Computed values

According to PBEsol on HSE06 bands with spin–orbit coupling, AlN in P42/mnm (+3% uniaxial strain along [110]) has a μn (directional avg., T = 300 K) of 1077 cm2/V·s, a longitudinal electron mobility (parallel to stress, 300 K) of 1097 cm2/V·s, a mean electron mobility transverse to the applied stress at 300 K of 1067 cm2/V·s, a Tr(μh)/3 at T = 300 K of 102.5 cm2/V·s, a hole mobility parallel to the applied stress at 300 K of 82.26 cm2/V·s and an average μh normal to the stress axis at 300 K of 112.6 cm2/V·s. Experiment gives unstrained AlN (P63mc) an electron mobility of 426 cm²/(V s) and a hole mobility of 14 cm²/(V s) (298 K). According to MS1, tetragonal BaMg4Ge3 in P4/mmm, tetragonal has a ΔHf of -0.42 eV/atom.